DFT results

| Crystal | Space group | Method | Average volume per atom [Å^3/atom] |
|---|---|---|---|
| Hf3CuAu2Al3 | P-62m | r2SCAN | 17.5 |
| Rb4TlCu3F12 | Im-3m | r2SCAN+U | 15.1 |